Calculated properties

Task: estimate the HSE06 hybrid DFT result for Ba2 O1 Te1 (P4/nmm) (biaxial ε_∥ = -1%, (001) plane).
Answer: strain normal to the (001) plane 0.424 %

Q: What does r2SCAN meta-GGA give for Ba2 Fe1 O6 Ta1 (P4/mmm) (biaxial ε_∥ = -1.6%, (001) plane) (remark: not the ground state)?
A: The strain normal to the (001) plane is 1.682 %.

Q: What does r2SCAN+D3(BJ) give for Nb1 Se1 Si1 (P4/nmm) (biaxial ε_∥ = -1.6%, (001) plane)?
A: The strain normal to the (001) plane is 1.593 %.

Q: What does r2SCAN meta-GGA give for In2 Pt5 Sc1 (I4/mmm) (biaxial ε_∥ = -1.5%, (001) plane)?
A: The strain normal to the (001) plane is 1.854 %.

Task: estimate the r2SCAN meta-GGA result for Ag1 Br6 Cs2 Cu1 (I4/mmm) (biaxial ε_∥ = +1%, (001) plane).
Answer: strain normal to the (001) plane -0.423 %

Q: What does r2SCAN meta-GGA give for Ca1 O6 Pb2 Ti1 (P4mm) (biaxial ε_∥ = +1.5%, (001) plane)?
A: The strain normal to the (001) plane is -3.786 %.

Task: estimate the DFT (PBEsol) result for Co1 Ir9 Ru2 (P4/mmm) (biaxial ε_∥ = -1.2%, (001) plane).
Answer: strain normal to the (001) plane 0.973 %

Q: What does HSE06 hybrid DFT give for Li10Zn4O9 (P42/nmc) (+1% biaxial strain in the (001) plane)?
A: The strain normal to the (001) plane is -0.749 %.

Q: What does DFT (PBEsol) give for UFe2Si2 (I4/mmm) (+2.25% biaxial strain in the (001) plane)?
A: The strain normal to the (001) plane is -1.337 %.

Task: estimate the r2SCAN meta-GGA result for Nb1 W8 (I4/mmm) (biaxial ε_∥ = -1.5%, (001) plane).
Answer: strain normal to the (001) plane 1.177 %

Task: estimate the HSE06 hybrid DFT result for Al4 Ga2 P3 Sb3 (P4̄m2) (biaxial ε_∥ = -2.4%, (001) plane).
Answer: strain normal to the (001) plane 2.142 %

Q: What does r2SCAN meta-GGA give for Bi4 Hf5 (I4/m) (biaxial ε_∥ = -1.6%, (001) plane)?
A: The strain normal to the (001) plane is 3.164 %.

Task: estimate the r2SCAN meta-GGA result for VW4Ge3 (I4/mcm) (+0.75% biaxial strain in the (001) plane).
Answer: strain normal to the (001) plane -0.587 %

Q: What does r2SCAN meta-GGA give for La6 O2 Sn3 (I4/mmm) (biaxial ε_∥ = +0.8%, (001) plane)?
A: The strain normal to the (001) plane is -0.517 %.

Q: What does r2SCAN meta-GGA give for Al2 Cu1 Ni1 (P4/mmm) (biaxial ε_∥ = -1%, (001) plane)?
A: The strain normal to the (001) plane is 1.362 %.

Q: What does DFT (PBEsol) give for Co4 Cr3 Fe1 (I4/mmm) (biaxial ε_∥ = +1.5%, (001) plane) (remark: doubtful)?
A: The strain normal to the (001) plane is -1.315 %.

Task: estimate the HSE06 hybrid DFT result for Pb4 S2 Sn1 Te3 (I4mm) (biaxial ε_∥ = +1.6%, (001) plane).
Answer: strain normal to the (001) plane -0.298 %

Task: estimate the r2SCAN meta-GGA result for Pt3 Sb4 Sr2 Zr1 (P4̄m2) (biaxial ε_∥ = -2.4%, (001) plane).
Answer: strain normal to the (001) plane 2.860 %

Task: estimate the r2SCAN meta-GGA result for LiCo2SbSe4 (I-42m) (-0.5% biaxial strain in the (001) plane).
Answer: strain normal to the (001) plane 0.664 %

Q: What does r2SCAN meta-GGA give for Cu5 Ta3 (P4/mmm) (biaxial ε_∥ = +1.6%, (001) plane)?
A: The strain normal to the (001) plane is -2.435 %.

Q: What does r2SCAN meta-GGA give for Ti4CoCu3 (I4mm) (-0.8% biaxial strain in the (001) plane)?
A: The strain normal to the (001) plane is 1.141 %.

Q: What does r2SCAN meta-GGA give for N5 Zr4 (I4/m) (biaxial ε_∥ = +1.6%, (001) plane)?
A: The strain normal to the (001) plane is -1.312 %.

Q: What does r2SCAN meta-GGA give for Cu1 Ni2 Ru3 (P4mm) (biaxial ε_∥ = -0.75%, (001) plane)?
A: The strain normal to the (001) plane is 1.048 %.

Q: What does r2SCAN meta-GGA give for Ir5CuAl4 (P4/mmm) (-1% biaxial strain in the (001) plane)?
A: The strain normal to the (001) plane is 0.899 %.

Task: estimate the r2SCAN meta-GGA result for Sc2Pd3Ag (P4mm) (-2% biaxial strain in the (001) plane).
Answer: strain normal to the (001) plane 2.416 %

Task: estimate the HSE06 hybrid DFT result for Pb4 Se3 Sn1 Te2 (I4mm) (biaxial ε_∥ = -1%, (001) plane).
Answer: strain normal to the (001) plane 0.384 %

Task: estimate the HSE06 hybrid DFT result for β-MnO₂ (P4₂/mnm) (biaxial ε_∥ = +0.75%, (001) plane).
Answer: strain normal to the (001) plane -0.449 %

Q: What does rev-vdW-DF2 give for SnPbSeTe (P4/nmm) (-0.75% biaxial strain in the (001) plane)?
A: The strain normal to the (001) plane is 0.046 %.

Q: What does DFT (PBEsol) give for Co3 Mo1 Pt3 Ti1 (P4̄m2) (biaxial ε_∥ = -2.25%, (001) plane)?
A: The strain normal to the (001) plane is 2.319 %.

Task: estimate the r2SCAN meta-GGA result for Ag2 La1 O4 (I4₁/a) (biaxial ε_∥ = +0.75%, (001) plane).
Answer: strain normal to the (001) plane -0.582 %

Task: estimate the r2SCAN meta-GGA result for Ge1 Ta3 (I4̄) (biaxial ε_∥ = +3%, (001) plane).
Answer: strain normal to the (001) plane -1.922 %

Q: What does r2SCAN meta-GGA give for ordered In₀.₅Ga₀.₅Bi (I4̄2d) (biaxial ε_∥ = +2.4%, (001) plane)?
A: The strain normal to the (001) plane is -2.633 %.